Task: estimate the r²SCAN result for CaAl intermetallic (Cmcm).
Answer: volume 27 Å³ per atom